| Crystal | Symmetry | Theory | Result |
|---|---|---|---|
| C14H14ClNO6 | P-1 | r2SCAN+rVV10 | density-of-states mass of conduction electrons 7.1 m0; CB effective density of states at 300 K 4.7e+20 cm^-3; energy of the next conduction band above the lowest one 0.01 eV; effective mass (holes) 16 m0; valence band DOS mass 8.1 m0; VB effective density of states at 300 K 5.8e+20 cm^-3 |
| C$_{22}$H$_{42}$ | P$\bar{1}$ | r2SCAN+rVV10 | single-crystal elastic constant C11 15.1 GPa; single-crystal elastic constant C12 6.5 GPa; single-crystal elastic constant C13 7.2 GPa; single-crystal elastic constant C22 22.6 GPa; single-crystal elastic constant C23 8.9 GPa; single-crystal elastic constant C33 19.8 GPa |